When YRbFr$_{2}$Cl$_{6}$ (space group Fm$\bar{3}$m, cubic) is calculated with r2SCAN+rVV10 shifted to the HSE06 gap, the zero-frequency electronic refractive index is 1.64, the optical dielectric constant is 2.69, the refractive index at 589 nm is 1.66, the V$_{d}$ is 44, the E$_{onset}$ (direct absorption, α = 1/μm) is 6.42 eV and the calculated onset–gap separation (E$_{onset}$ − E$_{gap}$) is 0.21 eV.